Computed values

We ran r²SCAN+rVV10 on F₂ on Ta-ended bare θ-TaN(0001) (coverage 1.12 per nm², reacted: split into 2 × F (on Ta), 1 F-F bond opened) (remark: the surface is metastable, as it has a lower form) and found that its min. d(F–Ta), adsorbate F to surface Ta is 2.17 Å.